Computed values

RPBE run on a single Pb adatom on Rh(110) (remark: the same calculation in r2SCAN+rVV10 missed its lab check on barriers) finished: hopping barrier along the easiest diffusion direction = 0.289 eV, second-lowest directional hopping barrier for surface diffusion = 0.904 eV, surface exchange barrier = 0.902 eV
HSE06 run on P21/c monoclinic phase of Hf0.25Zr0.75O2 with Ca dopants at 6.25% of cation sites and charge-neutralizing O vacancies at 3.12% of sites, unstressed, disorder represented by a single Zr23Hf7Ca2O62 quasirandom cell finished: mean static k value at fixed strain = 18.5, smallest principal component of the clamped static dielectric tensor = 15.8, middle eigenvalue of the static dielectric tensor at fixed strain = 19.4, highest principal static relative permittivity at constant strain = 20.3
r²SCAN run on cubic GaAs (space group #216), Zn in an interstitial site at the Ga core of the sessile vacancy-type Frank partial, b = 1/3⟨111⟩, line direction ⟨110⟩, stacking fault on (111), lowest-energy core structure found, one defect per 16.0 Å of dislocation line (remark: this method missed its lab check in Si) finished: Eb to the dislocation (Eb > 0 attractive), EF at midgap, q_core = 0, q_bulk = +2 = 1.48 eV, Eb to the dislocation (q = +2, Eb > 0 attractive) = 0.75 eV, Eb to the dislocation (q = 0, Eb > 0 attractive) = 1.62 eV
LDA run on bilayer of H-WSeTe (Te-W-Se from the bottom) on H-WSeTe (Se-W-Te from the bottom) sliding from AbA BcB to AbA CaC stacking, stacking notation starts at the bottom, capitals mark anions (remark: not checked against measurements) finished: C11 component of the monolayer's 2D stiffness tensor = 117.4 N/m, C12 component of the monolayer's 2D stiffness tensor = 18.4 N/m